First-principles data

- B at the Σ3 (111)[1-10] symmetric tilt grain boundary in bcc W, most stable site, one solute atom per 0.70 nm²: DFT (r2SCAN) r_min(B–W) measured from the solute 2.18 Å, q_Bader of the B solute -1.02 e, V_Vor(B solute) 11.9 Å^3
- B occupying Si sites at the coincidence-lattice interface of tetragonal WSi2(110) against Ti-terminated TiN(111), most stable site, one solute atom per 0.71 nm², matched at 4:9 surface cells, rotated by 0.2°, TiN strained by 1.2% and 0.4%: DFT (r2SCAN) (remark: an idealized interface, with no sites tried inside the TiN) r_min(B–W) measured from the solute 2.30 Å, r_min(B–Si) measured from the solute 2.33 Å, r_min(B–Ti) measured from the solute 2.34 Å, q_Bader of the B solute -0.82 e, Hirshfeld magnetic moment on the B solute atom 0.00 μ_B, V_Vor(B solute) 11.6 Å^3
- interstitial B at the (112)[1-10] symmetric tilt grain boundary in C11b WSi2, most stable site, one solute atom per 0.82 nm²: DFT (r2SCAN) r_min(B–W) measured from the solute 2.17 Å, r_min(B–Si) measured from the solute 2.26 Å, V_Vor(B solute) 11.3 Å^3